CH3OH(ads) → CH3O(ads) + H(ads) on tetragonal MoSi2(110) (Mo/Si termination) was studied in harmonic transition-state theory on rev-vdW-DF2 (remark: this method missed its lab check on barriers), where its log10(k_1/s⁻¹), forward step, T = 200 °C equals 4.7, its log10(k_1/s⁻¹), forward step, T = 300 °C equals 6.1, its log10(k_1/s⁻¹), forward step, T = 400 °C equals 7.1, its log10 of the reverse rate coefficient in s⁻¹ per surface site at 300 °C, for unit coverages of the reacting species equals 1.2 and its log10 of the reactive sticking probability at 300 °C equals -2.9.